crystal	space group	functional	remark	MgTe–MgS mixing energy (R3̄m endmembers as reference) [meV/atom]
Mg₂TeS	Cm	B3PW91	doubtful: it includes the strain energy of another functional's geometry	64.97